| compound | case | functional | result |
|---|---|---|---|
| subsurface interstitial H under the Si/Ti-terminated C54-TiSi2(131) surface | axes a < b < c, 1.4 H atoms/nm², most stable site up to 2.15 Å deep | rev-vdW-DF2 | height of H above the clean surface's top atoms -1.77 Å; distance from H to the nearest Si 1.74 Å; distance from H to the nearest Ti 1.84 Å; Bader charge of H -0.60 e |
| H at a subsurface interstitial site of the Ni/Si-terminated NiSi(010) surface | axis convention b < a < c, 10.4 H atoms per nm² (6 per cell), most weakly bound atom in the most stable site within the top 2.15 Å below the surface, other atoms of the layer left on the surface | rev-vdW-DF2 | height of H above the clean surface's top atoms -1.72 Å; distance from H to the nearest Ni 1.63 Å; distance from H to the nearest Si 2.04 Å; distance from H to the nearest other H of the layer 3.82 Å; Bader charge of H -0.16 e |
| single H_Si defect 0.5 Å beneath the Si-terminated t-MoSi₂(112) surface | H against the vacancy wall, formation of the vacancy counted | rev-vdW-DF2 | height of H above the clean surface's top atoms 0.21 Å; displacement of H from the lattice site 1.61 Å; distance from H to the nearest Si 1.70 Å; distance from H to the nearest Mo 1.91 Å; Bader charge of H -0.49 e; largest displacement of a host atom 0.15 Å |
| H adsorbed on Pt(111) | 5 H* per cell, areal density 10.6 nm⁻², weakest-binding H at its minimum-energy site, other H* staying adsorbed | rev-vdW-DF2 | height of H above the clean surface's top atoms 1.64 Å; distance from H to the nearest Pt 1.57 Å; distance from H to the nearest other H of the layer 3.30 Å; Bader charge of H 0.04 e |
| transition state of H penetration into the stepped Rh(211) surface | θ_H = 1.4 atoms/nm², between the lowest energy minima in the depth ranges 0–2.15 Å and 2.15–4.3 Å | rev-vdW-DF2 | height of H above the clean surface's top atoms -4.74 Å; distance from H to the nearest Rh 1.67 Å; Bader charge of H -0.11 e |
| single H_Al defect 5.4 Å beneath the Al-terminated Al₃Ti(110) surface | H against the vacancy wall, formation of the vacancy counted | rev-vdW-DF2 | height of H above the clean surface's top atoms -5.47 Å; displacement of H from the lattice site 1.39 Å; distance from H to the nearest Ti 1.97 Å; distance from H to the nearest Al 1.98 Å; Bader charge of H -0.70 e; largest displacement of a host atom 0.13 Å |